First-principles data

Within DFT (PBEsol), Rb2MoWCl12 [R-3m] (remark: doubtful: the cells may be in different spin or electronic states, so their differences needn't come from the stated change) is found to have a ΔH_mix relative to RbWCl6 (R-3m) and RbMoCl6 (R-3m) of -11.32 meV/atom.